First-principles data

Cu₂O(100) with a bridging OH density of 5.6 nm⁻², as a model of the native oxide on Cu, reaction O-H* + MoCl5 → O-MoCl4* + HCl at a full inhibitor layer of butylphosphonic acid (bound by BuPO3H2 + OH* → PC4H10O3* + H2O; 5.6 per nm²), less one molecule per cell,, 1.43 nm² cell | r2SCAN+rVV10 (remark: not checked against measurements; a higher saddle may lie on the way; a surface atom is drawn up, over an unknown barrier; an unconfirmed saddle; its electronic state is in doubt; the adsorbed precursor is ionized, so this holds only at about one per cell; the reference layer relaxed to a lower form) | activation barrier (from the adsorbed state) 1.24 eV
Si0.5Ge0.5(100)-(2×1), with one Cl on each dimer atom, etch step (*Ge)2(*SiCl)GeCl + HCl(g) → (*Ge)2GeCl2 + *SiHCl (HCl breaking the Ge-Si dimer bond), at the Ge that starts bonded to Cl at 2.16, Ge at 2.44, Ge at 2.45 and Si at 2.47 Å, whose 2.47 Å bond breaks, 1.22 nm² cell | HSE06-D3(BJ)//r2SCAN+rVV10 with a ωB97M-V cluster correction (remark: r2SCAN+rVV10 missed its lab check on barriers; one random arrangement of the alloy) | activation barrier (from the adsorbed state) 1.94 eV | transition-state energy (relative to the separated reactants) 1.79 eV | reverse barrier 1.76 eV | overall barrier (largest rise from any state to a later one) 1.94 eV
low-cristobalite SiO₂(101) carrying 4.9 single silanol (≡Si–OH) sites per nm², etch step (*O)2SiF2 + MeOH(g) → (*O)SiF2(OCH3) + *OH (MeOH breaking the Si-O back bond; once the site has reacted with 1 HF), 1.63 nm² cell | HSE06-D3(BJ)//r2SCAN+rVV10 with a CCSD(T) cluster correction (remark: r2SCAN+rVV10 missed its lab check on barriers; a higher saddle may lie on the way) | activation barrier (from the adsorbed state) 1.45 eV | transition-state energy (relative to the separated reactants) 0.66 eV | reverse barrier 0.68 eV
bare W(110), reaction SiH3* → SiH2* + H* (further dissociation; following SiH4 → SiH3* + H*; the grafted Si is bonded to three W of the surface), 1.13 nm² cell | rev-vdW-DF2//r2SCAN+rVV10 (remark: not checked against measurements) | activation barrier 0.04 eV | reverse barrier 0.41 eV
HfF₄ (100) with one HfF₄ unit added, ligand transfer F* + SiCl2(CH3)2 → Cl* + SiFCl(CH3)2, which hands Cl to the added Hf atom (originally bonded to 6 F), 1.52 nm² cell | HSE06-D3(BJ)//r2SCAN+rVV10 (remark: r2SCAN+rVV10 missed its lab check on barriers) | activation barrier (from the adsorbed state) 0.74 eV | transition-state energy (relative to the separated reactants) 0.01 eV | reverse barrier (from the adsorbed products) 1.04 eV | overall barrier (largest rise from any state to a later one, desorption included) 0.83 eV
Si(111) surface with each topmost Si atom bonded to one H atom, etch step (*Si)GeHCl2 + HF(g) + H2O(g) → *SiH + GeHCl2F(g) + H2O(g) (HF breaking the last Ge-Si back bond, with H2O as the proton's relay), 1.15 nm² cell | HSE06-D3(BJ)//r2SCAN+rVV10 (remark: r2SCAN+rVV10 missed its lab check on barriers) | activation barrier (from the adsorbed state) 2.25 eV | transition-state energy (relative to the separated reactants) 1.45 eV | reverse barrier (from the adsorbed products) 1.67 eV
β-Si₃N₄(0001) with 6.0 OH/nm² and 6.0 NH/nm², reaction O-H* + RuCpEt(CO)2 → O-Ru(C5H5)(CO)2* + C2H6 (RuCpEt(CO)2 = dicarbonyl(cyclopentadienyl)(ethyl)ruthenium), 1.50 nm² cell | ωB97M-V//r2SCAN+rVV10 (remark: r2SCAN+rVV10 missed its lab check on barriers; the slab has a lower form) | activation barrier (from the adsorbed state) 1.38 eV | transition-state energy (relative to the separated reactants) 0.62 eV
otherwise adsorbate-free GaN(101̄0) surface, reaction SiH3* + H* → SiH2* + H2(g) (elimination from an adsorbed fragment; the group's H leaves with the other site's H) at two bonded surface atoms (Ga-H and N-SiH3), 1.32 nm² cell | ωB97M-V//r2SCAN+rVV10 (remark: not checked against measurements) | activation barrier 2.28 eV | reverse barrier (from the adsorbed products) 0.17 eV | overall barrier (largest rise from any state to a later one, desorption included) 2.38 eV
amorphous Al₂O₃ with 7.2×10¹⁴ OH/cm², reaction WF6 → WF5* + F*, 1.11 nm² cell | HSE06-D3(BJ)//r2SCAN+rVV10 (remark: r2SCAN+rVV10 missed its lab check on barriers; a higher saddle may lie on the way; includes a surface proton's move; one patch of a glass that a learned potential made; other bonds change too; the saddle may be that of another motion; the slab has a lower form) | activation barrier (from the adsorbed state) 0.36 eV
amorphous ZrO2, reaction Zr-O + H2 → Zr-H + H-O of one molecule with one Zr-O bond, at one 2.16 Å bond picked for a low product, with the attacked Zr bonded to 6 O, and the leaving O to 3 Zr at angles of 101° and 102° to the bond | r2SCAN on r2SCAN+rVV10 geometries (remark: barely checked against measurements; a learned potential made the glass; other bonds change too; probably about 0.2 eV too low, to judge by coupled cluster on molecules; the search is unsure in glasses with a metal; the attacked bond doesn't fully break) | activation barrier (from the molecule's lowest state beside the bond) 0.11 eV
hydroxylated m-HfO₂(1̄11) (2.3 terminal OH nm⁻², 2.3 bridging OH nm⁻²), reaction O-H* + O-ZnEt* → (O)2Zn* + C2H6 (later ligand exchange; following O-H* + ZnEt2 → O-ZnEt* + C2H6; the grafted Zn is bonded to one O and one OH of the surface), 1.31 nm² cell | ωB97M-V//r2SCAN+rVV10 (remark: r2SCAN+rVV10 missed its lab check on barriers) | activation barrier 1.95 eV | reverse barrier (from the adsorbed products) 0.99 eV
RuAl(110) with a terrace F coverage of 1.0 nm⁻², etch step *AlF + *F → AlF2(g) (the Al is an adatom, and takes F from the terrace), 1.00 nm² cell | r2SCAN+rVV10 (remark: not checked against measurements; r2SCAN+rVV10's magnetism here may be an artefact) | activation barrier 0.09 eV | reverse barrier (from the adsorbed products) 0.43 eV
4H-SiC (0001) surface with the remaining sites H-covered, reaction SiCl3CH3(g) → SiCl2CH3* + Cl* (dissociative adsorption) at two neighbouring top atoms (bare Si and bare Si), 0.98 nm² cell | RPBE//r2SCAN+rVV10 (remark: r2SCAN+rVV10 missed its lab check on barriers; a spin crossing wasn't calculated; a structure isn't fully relaxed; its electronic state is in doubt) | activation barrier (from the adsorbed state) 0.52 eV | overall barrier (largest rise from any state to a later one) 0.69 eV
amorphous TiO₂ with 4.1×10¹⁴ OH/cm², reaction O-H* + Ru(cymene)(chd) → O-Ru(chd)(cymene·H)* (Ru(cymene)(chd) = (1,3-cyclohexadiene)(p-cymene)ruthenium), 1.46 nm² cell | r2SCAN+rVV10 (remark: this method missed its lab check on barriers; a lower path may exist; one patch of a glass that a learned potential made) | activation barrier (from the adsorbed state) 1.55 eV | transition-state energy (relative to the separated reactants) 0.26 eV
amorphous MoO₃ with 4.1 OH/nm² (model of the native oxide on Mo), reaction H2 → H* + H*, 1.46 nm² cell | rev-vdW-DF2//r2SCAN+rVV10 (remark: r2SCAN+rVV10 missed its lab check on barriers; one patch of a glass that a learned potential made) | activation barrier (from the adsorbed state) 1.60 eV | transition-state energy (relative to the separated reactants) 1.48 eV
bare (100) face of TiN, reaction [CO2]H* + RuO4 → [CO2]ORuO2(OH)* at a full inhibitor layer of HCOOH (bound by HCOOH → CHO2* + ½ H2; 5.6 per nm²), 1.78 nm² cell | r2SCAN+rVV10 (remark: not checked against measurements; its electronic state is in doubt; the adsorbed precursor is ionized, so this holds only at about one per cell) | activation barrier (from the adsorbed state) 0.44 eV